hexagonal Be [P63/mmc, no. 194], +3.6% shear strain between [0001] and [11-20] by PBEsol → density of states N(E) averaged over approximately EF ± 0.2 eV 0.070 states/eV per atom, direction-averaged Drude plasma frequency 5.770 eV, mean ρ0 × λ over crystal directions 18.71 10⁻¹⁶ Ω m², energy difference ΔE with respect to the unstrained lattice 5.517 meV/atom, τ_shear 6.210 GPa
Cs3Li3As2 [R-3m] by WC (remark: without LO-TO splitting) → ω_max(Γ) 497 cm^-1
monoclinic MgCdSSe [Cm, no. 8] by HSE06 → formation energy -1.13 eV/atom
tetragonal NiCo3Fe2 [P4mm, no. 99] by HSE06 → magnetic moment per atom 2.04 μ_B/atom
tetragonal ordered InP0.4As0.6 [I-4m2, no. 119] by MGGAC → electron band mass 0.09 m0
rhombohedral MgCd4S4Se [R3m, no. 160], +2.4% biaxial strain in the (11-20) plane, other dimensions held by PET-OMAD-S (machine-learned potential) → energy difference ΔE with respect to the unstrained lattice 11.08 meV/atom, avg. in-plane stress (+ = tension) 2.821 GPa
InAl4P2Sb3 [Cm] by HSE06 → mean separation ⟨d⟩ between phosphorus and its 4 closest neighbors 2.436 Å
half-Heusler RhScTe, +2.25% biaxial strain in the (001) plane by LMBJ → calculated minimum vertical band gap 0.828 eV